DFT results

In2Sb2Te5Se, sheet | PET-OMat-S+D3(BJ) (machine-learned potential) | alloy formation energy referenced to the corresponding InSbTe3 and InSbSe3 sheets: 18.81 meV per atom